DFT results

According to GGA-PBEsol, a neutral C interstitial in BaMo6Te8 in R-3 (30-atom cell) (remark: doubtful: the average over energy may be far from the value at the Fermi level itself, and can even change the other way) has an electronic density of states near the Fermi level (within about 0.4 eV) of 0.303 states/eV per atom.

According to GGA-PBEsol, W substituting for Nb (WNb) (site 2 of 2) in Mo$_{3}$Nb$_{2}$HfN$_{6}$ in P312 (on 1 of 6 sublattice sites) has a ΔE$_{sub}$ of 1.56 eV.